First-principles data

wurtzite Zn0.67Mg0.33O with Ti on 4.17% of the cation sites and compensating vacancies on 4.17% of the cation sites, stress-free, one quasi-random Zn28Mg16Ti2O48 cell, uniform polarization reversal through the layered hexagonal structure; r2SCAN+rVV10 (remark: this method missed its lab check; real films switch at far lower fields); ideal coercive field from the steepest point of the switching energy profile, forward: 2.7 MV/cm; ideal coercive field from the steepest point of the switching energy profile, backward: 5.4 MV/cm